Computed values

At the BLYP level, tetragonal WO₃ (P4/nmm) shows a transverse speed of sound in a polycrystal of 3.514 km/s and an elastic Debye temperature of 474.9 K. Experimentally, WO3 (phase not stated) has a Debye temperature of 380 K (1 to 55 K, calorimetric, heat capacity). According to PBEsol, Li₃TaSe₂Te₂ (Cmm2) has a transverse speed of sound in a polycrystal of 1.068 km/s and an elastic Debye temperature of 111.6 K.